Computed values

VW4Ge3 in I4/mcm, (001) in-plane biaxial strain of +1.5%, no out-of-plane cell relaxation by SevenNet-0 (machine-learned potential) -> E_strained − E_unstrained 9.595 meV atom⁻¹, average in-plane normal stress (+ tensile, − compressive) 6.451 GPa
Mg2PN3 in Cmc21, -2.4% uniaxial strain along [010] by PET-OMAD-S (machine-learned potential) -> E_strained − E_unstrained 3.560 meV atom⁻¹, axial stress under uniaxial loading (tensile positive) -4.471 GPa
β-MgMoO4, +1.5% axial strain in the [100] direction by SevenNet-l3i5 (machine-learned potential) -> E_strained − E_unstrained 0.914 meV atom⁻¹, axial stress under uniaxial loading (tensile positive) 1.403 GPa
TiPtGe2 in Pmc2_1, -1.5% axial strain in the [010] direction by PET-OMat-S (machine-learned potential) (remark: doubtful: it relaxed to a cell whose proportions differ from the given one's by over 8%) -> E_strained − E_unstrained 0.974 meV atom⁻¹, axial stress under uniaxial loading (tensile positive) -1.100 GPa
Nb2Mo5 in C2/m, -1.5% isotropic strain within the (001) plane by PET-OMAD-S (machine-learned potential) -> E_strained − E_unstrained 8.569 meV atom⁻¹, average in-plane normal stress (+ tensile, − compressive) -5.833 GPa
Fe5Co6In in Immm, -0.8% isotropic strain within the (001) plane by MACE-MPA-0 (machine-learned potential) -> E_strained − E_unstrained 1.913 meV atom⁻¹, average in-plane normal stress (+ tensile, − compressive) -3.190 GPa
chalcopyrite AgGaS2, +3% axial strain in the [100] direction by GGA-PBEsol -> E_strained − E_unstrained 2.357 meV atom⁻¹, axial stress under uniaxial loading (tensile positive) 1.273 GPa
Cd3Hg2Se2Te3 in Cm, -0.8% isotropic strain within the (001) plane by r²SCAN -> E_strained − E_unstrained 1.151 meV atom⁻¹, average in-plane normal stress (+ tensile, − compressive) -0.620 GPa
Nb2Ti3V4 in P-3m1, +1% isotropic strain within the (0001) plane by PET-OMat-S (machine-learned potential) -> E_strained − E_unstrained 1.594 meV atom⁻¹, average in-plane normal stress (+ tensile, − compressive) 1.732 GPa
TiNbMoAl2 in P-1, +2% uniaxial strain along [001] by PET-OMAD-S (machine-learned potential) -> E_strained − E_unstrained 2.664 meV atom⁻¹, axial stress under uniaxial loading (tensile positive) 2.707 GPa
TlGaSeTe in P-6m2, -4.5% biaxial strain in the (0001) plane, other dimensions held by rev-vdW-DF2 -> E_strained − E_unstrained 20.83 meV atom⁻¹, average in-plane normal stress (+ tensile, − compressive) -2.463 GPa
monoclinic WO3 in P2_1/c, +1% isotropic strain within the (010) plane by SevenNet-l3i5 (machine-learned potential) (remark: doubtful) -> E_strained − E_unstrained 1.991 meV atom⁻¹, average in-plane normal stress (+ tensile, − compressive) 2.540 GPa
Cd3MgS2Se2 in Cmmm, +0.5% axial strain in the [010] direction by SOGGA11 -> E_strained − E_unstrained 0.091 meV atom⁻¹, axial stress under uniaxial loading (tensile positive) 0.609 GPa
PtN2 in Pa-3, +1.5% axial strain in the [001] direction by GGA-PBEsol -> E_strained − E_unstrained 4.651 meV atom⁻¹, axial stress under uniaxial loading (tensile positive) 10.56 GPa
Cd3ZnS2Te2 in R3m, +1% biaxial strain in the (0001) plane, other dimensions held by Stillinger-Weber (force field) -> E_strained − E_unstrained 2.037 meV atom⁻¹, average in-plane normal stress (+ tensile, − compressive) 1.160 GPa
La2Cu2O5 in Pbam, -2.4% isotropic strain within the (001) plane by HSE (remark: doubtful) -> E_strained − E_unstrained 11.90 meV atom⁻¹
Pb5STe2Se2 in Imm2, +1.5% axial strain in the [010] direction by GFN1-xTB (tight binding) -> E_strained − E_unstrained 5.032 meV atom⁻¹, axial stress under uniaxial loading (tensile positive) 3.869 GPa
TiWMn in I4mm, +1% isotropic strain within the (110) plane by mBEEF (remark: doubtful: the reference from which the result counts may be unsound) -> E_strained − E_unstrained 3.287 meV atom⁻¹, average in-plane normal stress (+ tensile, − compressive) 3.952 GPa
Pb3SnS4 in C2/c, -1% uniaxial strain along [001] by N12 -> E_strained − E_unstrained 0.572 meV atom⁻¹, axial stress under uniaxial loading (tensile positive) -0.635 GPa
BeCaO2 in I-42d, +1% biaxial strain in the (001) plane by PET-OMat-S (machine-learned potential) -> E_strained − E_unstrained 1.452 meV atom⁻¹, average in-plane normal stress (+ tensile, − compressive) 2.413 GPa
Ag2ZnSnSTe3 in Cm, (001) in-plane biaxial strain of +2%, no out-of-plane cell relaxation by PET-MAD-S 1.6+D3(BJ) (machine-learned potential) -> E_strained − E_unstrained 6.914 meV atom⁻¹, average in-plane normal stress (+ tensile, − compressive) 1.815 GPa
ScRh4In3 in Pmmm, uniaxially strained by +3% along [010], zero transverse strain by CHGNet 0.3.0 (machine-learned potential) -> E_strained − E_unstrained 6.793 meV atom⁻¹, axial stress under uniaxial loading (tensile positive) 4.098 GPa
Hf4TiAl3 in Fmmm, +4.5% isotropic strain within the (001) plane by r²SCAN (remark: doubtful) -> E_strained − E_unstrained 36.22 meV atom⁻¹
PuTl3 in Pm-3m, +1.5% biaxial strain in the (111) plane by CHGNet 0.3.0 (machine-learned potential) -> E_strained − E_unstrained 0.638 meV atom⁻¹, average in-plane normal stress (+ tensile, − compressive) 0.220 GPa
Zr4N3 in R3m, -1.6% isotropic strain within the (0001) plane by GGA-PBEsol -> E_strained − E_unstrained 9.260 meV atom⁻¹, average in-plane normal stress (+ tensile, − compressive) -7.191 GPa
stannite Cu2ZnGeSe4, (110) in-plane biaxial strain of +2.25%, no out-of-plane cell relaxation by r²SCAN -> E_strained − E_unstrained 10.30 meV atom⁻¹, average in-plane normal stress (+ tensile, − compressive) 3.208 GPa
Mo2Co in I4/mcm, -1.5% axial strain in the [110] direction by EAM (force field) -> E_strained − E_unstrained 3.711 meV atom⁻¹, axial stress under uniaxial loading (tensile positive) -5.530 GPa
CsBe4As3 in P4/mmm, +3% uniaxial strain along [001] by PET-MAD-S 1.6 (machine-learned potential) -> E_strained − E_unstrained 3.467 meV atom⁻¹, axial stress under uniaxial loading (tensile positive) 1.974 GPa
BaGe7P12 in R-3, +2% isotropic strain within the (0001) plane by r²SCAN -> E_strained − E_unstrained 6.415 meV atom⁻¹, average in-plane normal stress (+ tensile, − compressive) 2.356 GPa
CuNiO2 in I4_122, +2% isotropic strain within the (100) plane by PET-MAD-S 1.6 (machine-learned potential) -> E_strained − E_unstrained 6.189 meV atom⁻¹, average in-plane normal stress (+ tensile, − compressive) 4.731 GPa
MgZnHg2Te4 in I-42m, +1% isotropic strain within the (001) plane by GGA-PBEsol -> E_strained − E_unstrained 0.840 meV atom⁻¹, average in-plane normal stress (+ tensile, − compressive) 0.420 GPa
NbW3Ni4Ge4 in Pm, +1.5% isotropic strain within the (001) plane by SevenNet-l3i5 (machine-learned potential) -> E_strained − E_unstrained 3.730 meV atom⁻¹, average in-plane normal stress (+ tensile, − compressive) 2.819 GPa